Simulation summary

Calculations on an As vacancy near the Al2O3/GaAs(001) interface with As termination (3.6 Å into the GaAs from interface 1, the upper As-terminated (001) face of GaAs against Al2O3, at a site bonded to 4 Ga) with HISS (remark: one site in one model; includes a wider rearrangement of the stack; the defect moves or rebonds away from this site; not converged with the cell's size; the same calculation in HSE06 missed its lab check) yield a transition level above valence band of GaAs (+1/-1) of 0.81 eV.